First-principles data

B1 MgO, magnesium–oxygen divacancy (V(Mg)–V(O)), charge -1, spin 1/2, about C4v symmetry, nucleus: Mg with 5 O at 2.02 to 2.14 Å, 3.12 Å from the atom with the most spin, mean of 4 alike / hybrid DFT (HSE06) (remark: the isotropic part lacks core polarization) / magnesium-25 hyperfine interaction along the principal axis of weakest coupling: -13.4 MHz / intermediate-magnitude principal value of the ²⁵Mg hyperfine tensor: -13.4 MHz / magnesium-25 hyperfine interaction along the principal axis of strongest coupling: -17.9 MHz